First-principles data

- Sr₃HfAl₂O₉ (strontium hafnium aluminum oxide) in #164, Ga at the Al position (Ga_Al), Ga doping level: 16.7%: mBEEF density of states within about 0.4 eV of the Fermi level 0.590 states/eV per atom
- TiTaPt₂Al₄ intermetallic in #25, neutral C interstitial (Cᵢ), periodic cell with 32 atoms: DFT (PBEsol) density of states within about 0.4 eV of the Fermi level 0.585 states/eV per atom
- Ti₆CuNi intermetallic in #123: vdW-DF-cx density of states within about 0.4 eV of the Fermi level 1.141 states/eV per atom
- HfTa5C6 in C2/m: OFR2 (remark: doubtful) density of states within about 0.4 eV of the Fermi level 0.281 states/eV per atom
- Y₃PtAuAgIn₃ in #143, neutral H interstitial (Hᵢ), periodic cell with 27 atoms: HISS density of states within about 0.4 eV of the Fermi level 0.270 states/eV per atom
- Ag₆ZnGa intermetallic in #123: DFT (PBEsol) density of states within about 0.4 eV of the Fermi level 0.292 states/eV per atom
- Sn₇GeSi₆ in #160, In at the Sn position (In_Sn) (site 6 of 7), 1 in every 21 substituted: DFT (PBEsol) (remark: doubtful: it relaxed to a cell whose proportions differ from the given one's by over 8%) density of states within about 0.4 eV of the Fermi level 0.181 states/eV per atom
- Ti₂ZnAl intermetallic in #123, neutral vacant Ti site (Va_Ti), periodic cell with 32 atoms: r2SCAN meta-GGA density of states within about 0.4 eV of the Fermi level 0.866 states/eV per atom
- Ta₃NbSe₈ (tantalum niobium selenide) in #160: rev-vdW-DF2 (remark: doubtful: the cells may differ in a second way, such as a distortion that only some of them made, so their differences needn't come from the stated change) density of states within about 0.4 eV of the Fermi level 0.667 states/eV per atom, energy of mixing from TaSe2 and NbSe2 in the R3m structure -1.573 meV/atom
- ScHf2Ga9 in P4/mmm, neutral Sc vacancy, 48-atom cell: r2SCAN+D3(BJ)-ATM density of states within about 0.4 eV of the Fermi level 0.325 states/eV per atom
- V in #229, substitutional Ti dopant (Ti_V), Ti doping level: 6.25%: r2SCAN+D3(BJ) density of states within about 0.4 eV of the Fermi level 1.584 states/eV per atom
- Ti₆IrGe₂ (titanium iridium germanide) in #189, neutral vacant Ti site (Va_Ti) (13-fold site), periodic cell with 27 atoms: r2SCAN meta-GGA density of states within about 0.4 eV of the Fermi level 1.023 states/eV per atom
- Hf₂CN in #160, B at the C position (B_C), 1 in every 7 substituted: DFT (PBEsol) density of states within about 0.4 eV of the Fermi level 0.332 states/eV per atom
- Ti2ZnSb3 in P-4m2, Au substituting for Zn, 1 in 4: MS-B86bl density of states within about 0.4 eV of the Fermi level 0.650 states/eV per atom
- SrMg₅ intermetallic in #123, neutral vacant Mg site (Va_Mg) (site 2 of 3), periodic cell with 54 atoms: BLYP density of states within about 0.4 eV of the Fermi level 0.506 states/eV per atom
- AgZn₄In intermetallic in #216, neutral vacant In site (Va_In), periodic cell with 24 atoms: HSE06 hybrid DFT (remark: doubtful) density of states within about 0.4 eV of the Fermi level 0.260 states/eV per atom